Simulation summary

Calculations on Ti3SbH [Pm-3m] (no spin) with r2SCAN yield a density of 6.23 g/cm³, a cohesive energy of 4.31 eV/atom and a states at Fermi level of 0.937 per eV per atom. With r2SCAN+rVV10, we obtain for the (21-30) facet of Ag₃BiSe₃ [P-31m] a surface energy of 0.37 J/m². With r2SCAN+U, we obtain for Ti₂VO₅ [Cc] a net magnetic moment of 0.00 μB per atom. With r2SCAN, we obtain for ScRh₃As [I4mm] a formation energy of -0.65 eV per atom. Calculations on C6H5O4N2F [P21/c] with r2SCAN+rVV10 yield a formation energy of -0.63 eV per atom. With r2SCAN+rVV10, we obtain for Ba₂W₃O₁₀ [C2/m] a formation energy of -2.72 eV per atom. With r2SCAN, we obtain for ZrFeAl [Amm2] a volume of 16.2 Å³ per atom. Calculations on hydrogen at an interstitial site in ordered Cs₀.₅Li₀.₅Cl [P4/nmm] with r2SCAN, against HSE06's band edges yield a defect's donor level, below the conduction-band bottom of 2.85 eV, a defect's deepest level, from the nearer band edge of 2.85 eV, a defect's acceptor level, above the valence-band top of 3.64 eV and a formation energy of interstitial H⁺ at the valence-band top of -0.96 eV. With r2SCAN, we obtain for Lu₆WBi₂ [P-62m] a formation energy of -0.42 eV per atom. Calculations on MgCd₂Te₃ [Cc] with HSE06 yield a formation energy of -0.74 eV per atom. Calculations on CaSm16Zn7Sb32 [I-42m] (no spin) with r2SCAN+rVV10 yield a formation energy of -0.85 eV per atom. Calculations on K₂Ti₂O₅ [C2/m] with r2SCAN+rVV10 yield a shear modulus of 35 GPa and a Young's modulus of 89 GPa. Measurements on TiAl3 (I4/mmm) find a formation enthalpy of -146.44 kJ/mol (298 K). With LDA, we obtain for L12 TiAl3 [Pm-3m] (compare: structure) a volume in LDA of 14.96 Å³ per atom and a formation energy in LDA of -0.388 eV per atom. Calculations on the (10-11) facet of Bi₂FeO₆ [P321] with r2SCAN+U+rVV10 yield a surface energy of 1.04 J/m². With HSE06, we obtain for BaSr₂O₃ [P-3m1] a calculated band gap of 4.15 eV. With r2SCAN, we obtain for YSb₃Se₆ [P2₁/m] a bulk modulus of 23 GPa. Calculations on Nd3TiSb5 [P63/mcm] with r2SCAN yield a formation energy of -1.06 eV per atom. With r2SCAN, we obtain for the (312) facet of ordered TiGe₀.₂₅Si₁.₇₅ [I2₁2₁2₁] a surface energy of 1.76 J/m². With r2SCAN, we obtain for phosphorus at an interstitial site in Ca₂ScO₃ [Immm] (remark: with the framework broken) a binding energy of one added P atom of -0.20 eV. With r2SCAN, we obtain for In₂TeSe₄ [P1] (no spin) a volume of 31.7 Å³ per atom. With r2SCAN, we obtain for CaAl₅ [P6/mmm] a spin polarisation of the current, negative for the minority spin of 0.00 %, a lowest plasma frequency of any direction of 6.03 eV, a highest plasma frequency of any direction of 7.59 eV, a resistivity times mean free path of 11.3 10⁻¹⁶ Ω m², a resistivity times mean free path, along the best axis of 8.8 10⁻¹⁶ Ω m² and a resistivity times mean free path, along the worst axis of 13.1 10⁻¹⁶ Ω m². Calculations on Ca₅Bi₃O [P6₃/mcm] with r2SCAN (remark: the magnetic order is undecided) yield a largest atomic moment of 0.04 μB, a magnetisation of 0.02 T, a size of the spin polarisation at Fermi level of 26 % and a lead of parallel spins over the best other order of 0.0 meV per magnetic atom. With r2SCAN, we obtain for the (001) surface of SrAu3In3 [Pmmn] a surface energy of 0.78 J/m². With r2SCAN+rVV10, we obtain for Ba₂PtGa [R3m] (remark: the magnetic order is undecided) a largest atomic moment of 0.06 μB, a magnetisation of 0.06 T and a size of the spin polarisation at Fermi level of 15 %. Calculations on MoCuGe₂₄Si₃₂P₆ [P1] with r2SCAN yield a net magnetic moment of 0.00 μB per atom. Calculations on ScMoO4 [Pbcn] with PBE0 yield a volume of 11.4 Å³ per atom. With r2SCAN+rVV10, we obtain for the (100) facet of As₅Se₈ [F-43m] a work function of 4.89 eV. Calculations on Sr₁₆CoSc₇W₈O₄₈ [P1] with r2SCAN+U yield a density of 6.44 g/cm³ and an energy above competing phases of 2 meV/atom. With r2SCAN, we obtain for Ca₆MnN₅ [P6₃/mcm] a bulk modulus of 84 GPa. Calculations on the (20-3) facet of Ag₄Al₇ [C2/m] with r2SCAN yield a work function of 4.27 eV. Calculations on the (10-12) surface of AlB2-type HfB2 [P6/mmm] with r2SCAN yield a surface energy of 3.64 J/m². Calculations on Ag2CuSbTe4 [I-4] with r2SCAN yield a formation energy of -0.07 eV per atom.